First-principles data

compound	space group	functional	wavelength (dip in reflectance) [nm]	reflectance (dip in reflectance) [%]
Ru₃HoB₂	P6/mmm, No. 191	r2SCAN meta-GGA	510	43
Al₆RhSr	P4/mmm, No. 123	r2SCAN meta-GGA	610	49
Ga₂Ag₇Mg₃	I4/mmm, No. 139	r2SCAN meta-GGA	530	61
Ca2Au3In	Fmmm	r2SCAN meta-GGA	610	51
Sr3Ir2In3	Cmcm	r2SCAN meta-GGA	650	49
Zn₄ScY	P6/mmm, No. 191	r2SCAN meta-GGA	390	31
TmTe₂	P4/nmm, No. 129	r2SCAN+rVV10	560	25
ZnNiCoTa	F-43m, No. 216	r2SCAN meta-GGA	500	42